HSE06 + spin-orbit coupling gives Li7Sn2 (space group Cmmm, no. 65) a undoped carriers of each sign (300 K) of 1.3e+21 per cm³, a undoped carriers of each sign (600 K) of 1.3e+21 per cm³ and a undoped carriers of each sign (900 K) of 1.4e+21 per cm³. r2SCAN + spin-orbit coupling predicts that Rb2Ba3Cu2Sb2S10 (space group C2/m, no. 12) (remark: The undoped crystal's own electrons and holes change the coefficient by 10 μV/K or more up to 10¹⁸ per cm³ at 900 K, and the second set's often at heavier doping and lower temperature too. Those values hang on the gap, and on giving electrons and holes the same relaxation time. r2SCAN usually makes a gap too narrow. HSE06 gives these bands a gap of 2.30 eV) has a undoped carriers of each sign (900 K) of 5.7e+16 per cm³. r2SCAN + spin-orbit coupling predicts that TiCoAs (space group Pnma, no. 62) (remark: The undoped crystal's own electrons and holes change the coefficient by 10 μV/K or more up to 10²¹ per cm³ at 300 K, up to 10²¹ at 600 K and up to 10²¹ at 900 K, and the second set's often at heavier doping and lower temperature too. Those values, of which some even have their sign reversed, hang on the overlap, and on giving electrons and holes the same relaxation time. r2SCAN can close a real gap. HSE06 gives these bands no gap) has a undoped carriers of each sign (300 K) of 2.6e+20 per cm³, a undoped carriers of each sign (600 K) of 5.6e+20 per cm³ and a undoped carriers of each sign (900 K) of 1e+21 per cm³. HSE06 + spin-orbit coupling gives As2Se2S (space group C2/m) a undoped carriers of each sign (600 K) of 1.8e+15 per cm³ and a undoped carriers of each sign (900 K) of 1.3e+17 per cm³. r2SCAN + spin-orbit coupling gives BaAg2GeSe3S (space group P1) (remark: The undoped crystal's own electrons and holes change the coefficient by 10 μV/K or more up to 10¹⁹ per cm³ at 900 K, and the second set's often at heavier doping and lower temperature too. Those values hang on the gap, and on giving electrons and holes the same relaxation time. r2SCAN usually makes a gap too narrow. HSE06 gives these bands a gap of 1.13 eV) a undoped carriers of each sign (300 K) of 7.3e+13 per cm³, a undoped carriers of each sign (600 K) of 7.4e+16 per cm³ and a undoped carriers of each sign (900 K) of 1e+18 per cm³. r2SCAN + spin-orbit coupling predicts that SrCdGe (space group Pnma) (remark: The undoped crystal's own electrons and holes change the coefficient by 10 μV/K or more up to 10²⁰ per cm³ at 300 K, up to 10²⁰ at 600 K and up to 10²¹ at 900 K, and the second set's often at heavier doping and lower temperature too. Those values, of which some even have their sign reversed, hang on the overlap, and on giving electrons and holes the same relaxation time. r2SCAN can close a real gap. HSE06 gives these bands no gap) has a undoped carriers of each sign (300 K) of 1.2e+20 per cm³, a undoped carriers of each sign (600 K) of 1.7e+20 per cm³ and a undoped carriers of each sign (900 K) of 2.4e+20 per cm³. r2SCAN + spin-orbit coupling gives Ba3CaBi2O9 (space group P-3m1) (remark: The undoped crystal's own electrons and holes change the coefficient by 10 μV/K or more up to 10¹⁹ per cm³ at 600 K and up to 10²⁰ at 900 K, and the second set's often at heavier doping and lower temperature too. Those values, of which some even have their sign reversed, hang on the gap, and on giving electrons and holes the same relaxation time. r2SCAN usually makes a gap too narrow. HSE06 gives these bands a gap of 1.38 eV) a undoped carriers of each sign (300 K) of 9.5e+14 per cm³, a undoped carriers of each sign (600 K) of 5.6e+17 per cm³ and a undoped carriers of each sign (900 K) of 5.9e+18 per cm³. HSE06 + spin-orbit coupling predicts that CoSb2 (space group Pnnm) has a undoped carriers of each sign (300 K) of 7.1e+21 per cm³, a undoped carriers of each sign (600 K) of 7.2e+21 per cm³ and a undoped carriers of each sign (900 K) of 7.2e+21 per cm³. HSE06 + spin-orbit coupling gives Y4N2Te2S (space group C2/m, no. 12) a undoped carriers of each sign (900 K) of 1.2e+16 per cm³. HSE06 + spin-orbit coupling predicts that CdZn4Te4S (space group Imm2, no. 44) has a undoped carriers of each sign (900 K) of 2.1e+14 per cm³. HSE06 + spin-orbit coupling gives Rb3Au3Sb2 (space group R-3m, no. 166) a undoped carriers of each sign (900 K) of 1.4e+16 per cm³. r2SCAN + spin-orbit coupling predicts that K5AuAs2 (space group P63/mmc, no. 194) (remark: The undoped crystal's own electrons and holes change the coefficient by 10 μV/K or more up to 10¹⁸ per cm³ at 600 K and up to 10¹⁹ at 900 K, and the second set's often at heavier doping and lower temperature too. Those values, of which some even have their sign reversed, hang on the gap, and on giving electrons and holes the same relaxation time. r2SCAN usually makes a gap too narrow. HSE06 gives these bands a gap of 1.00 eV) has a undoped carriers of each sign (600 K) of 9.8e+16 per cm³ and a undoped carriers of each sign (900 K) of 1.9e+18 per cm³.